Simulation summary

When the (001) surface of LuIr4B4 (space group P2/c) is calculated with DFT-r2SCAN (remark: on (001), C next to Lu, H to Ir), the r2SCAN final-state (FS) energy of CH4 split into neighbouring adsorbates is 0.28 eV. When monoclinic Nb18Sb11HTe31 (space group Cm) (spin-unpolarized) is calculated with r²SCAN+rVV10, the average volume per atom is 23.6 A^3/atom. We ran DFT-r2SCAN on hexagonal HfTiCu (10-12) (space group P63/mmc) and found that its surface energy σ is 1.81 J/m2. We ran a learned potential, on slabs that it relaxed and DFT didn't on rhombohedral Sc2C (space group R-3m) and found that its ⟨γ⟩_Wulff (MLIP-relaxed slabs, not DFT-relaxed) is 1.41 J/m2, its Wulff area fraction of the main facet family from slabs relaxed with a machine-learning potential but not with DFT is 76 %, its equilibrium crystal shape (ECS) flatness (slabs relaxed by ML potential, not DFT) is 1.28, its Wulff shape elongation (MLIP-relaxed slabs, no DFT relaxation) is 1 and its equilibrium morphology sphericity (slabs optimised by ML potential, not by DFT) is 0.85. We ran DFT-r2SCAN on Ti17Si7 (space group I422) (remark: the magnetic order is undecided) and found that its magnetic moment per atom is 0.06 μ_B/atom. We ran r²SCAN+rVV10 on thortveitite-type In2Si2O7 and found that its electron effective mass is 0.39 m_e. When KHgF3 (space group Pnma) is calculated with DFT-HSE06, the calculated minimum direct band gap is 2.83 eV and the calculated band-gap energy (incl. SOC) is 2.71 eV. When tetragonal PrZr2Ir2 (space group I4/mmm) is calculated with DFT-r2SCAN, the surface energy for the energetically favored orientation and termination is 0.92 J/m2, the Φ (lowest-energy face, lowest-energy termination) is 2.67 eV and the iridium share of the lowest-energy facet viewed down the surface normal is 39 %. We ran r²SCAN+D4 on matlockite-type BiOI and found that its formation energy is -1.08 eV/atom. When triclinic Mg5Ta4O15 (001) (space group P1) is calculated with DFT-PBEsol, the surface energy σ is 0.90 J/m2. When cubic Gd3AlO (111) (space group Pm-3m) is calculated with DFT-r2SCAN, the work function is 3.53 eV. We ran DFT-r2SCAN on orthorhombic InTa2S4 (space group Pmm2) and found that its magnetic moment per atom is 0.00 μ_B/atom. When monoclinic Pr12N7F2 (space group C2/m) is calculated with DFT-r2SCAN, the formation energy is -1.57 eV/atom. When cubic Hf4Ge3 (space group I-43d) is calculated with DFT-r2SCAN, the average volume per atom is 19.0 A^3/atom. We ran DFT-r2SCAN on orthorhombic Fe14Si4Te5 (space group Cmmm) and found that its bulk modulus K is 77 GPa. We ran DFT-r2SCAN on hexagonal CaO (space group P63/mmc) and found that its self-trapping energy E_ST of a hole is 0.37 eV and its self-trapped hole level depth is 1.20 eV. When cubic Rb2KBiO3 (space group P213) is calculated with DFT-HSE06, the magnetic moment per atom is 0.00 μ_B/atom. When Al3TeS2 (space group Cm) is calculated with the study of doping limits (r²SCAN+rVV10, against HSE06's band edges), the VBM-referenced Fermi energy at the hole-doping limit is -0.21 eV, the CBM energy minus n-type Fermi-level pinning energy is -0.55 eV and the max(n-type doping limit below CBM, p-type doping limit above VBM) is -0.21 eV. We ran DFT-r2SCAN on orthorhombic K4LiFeSi2O8 (space group Pca21) and found that its bulk modulus K is 61 GPa. We ran DFT-HSE06 on trigonal Bi2Te3O12 (space group P-3m1) and found that its calculated band-gap energy is 4.08 eV. We ran DFT-r2SCAN on tetragonal SrIr3Ge3 (001) (space group I4/mmm) and found that its work function is 4.78 eV. When orthorhombic BeZn2Si3As6 (space group Pna21) is calculated with DFT-r2SCAN, the formation energy is -0.27 eV/atom. When hexagonal KNbTe2 (space group P63/mmc) is calculated with r²SCAN+rVV10, the density ρ is 5.76 g cm⁻³, the energy above the convex hull of competing phases is 44 meV atom⁻¹ and the energy of cohesion is 3.96 eV/atom. We ran DFT-r2SCAN on hexagonal Ta2InC (10-10) (space group P63/mmc) and found that its surface energy σ is 1.81 J/m2. We ran DFT-r2SCAN on orthorhombic La15MoO16Se4S8 (space group Pmm2) and found that its bulk modulus K is 79 GPa. When triclinic V7S8 (space group P-1) is calculated with DFT-HSE06, the calculated band-gap energy is 1.39 eV. When rhombohedral Ti2BN (space group R-3m) is calculated with DFT-r2SCAN, the average volume per atom is 10.2 A^3/atom. When a neutral missing Te atom in orthorhombic LiSr4BiTe3 (space group Pmmn) is calculated with r²SCAN+rVV10, the M_tot(with vacancy) − M_tot(pristine) is 0.00 μ_B. We ran HSEsol on tetragonal Ag16Mg7SnGe8Se32 (space group P-4) and found that its calculated band-gap energy is 0.85 eV. We ran r²SCAN, against HSE06's band edges on Ni on Cu's site in Li2CuSnBS5 (space group C2221) and found that its donor level below the CBM is 1.89 eV, its acceptor ionization energy is 2.18 eV, its deepest defect level measured from the nearest band edge is 0.64 eV, its defect emission peak energy is 1.68 eV and its classical capture barrier is 3.30 eV. We ran PET-MAD, on structures that it relaxed and DFT didn't on monoclinic Cu4Be (11-2) (space group P21/m) (remark: on (11−2), O next to Be, H to Cu) and found that its activation energy for dissociative chemisorption of H2O(g) (ML potential energies and geometries) is 0.01 eV, its H2O dissociation barrier from the adsorbed state, with energies and relaxed structures from a machine-learned interatomic potential is 0.52 eV and its H2O dissociation TS energy from a machine-learning potential on structures it optimized is 0.01 eV. When LaPb6Bi (space group Fm-3m) is calculated with DFT-r2SCAN, the bulk modulus K is 47 GPa.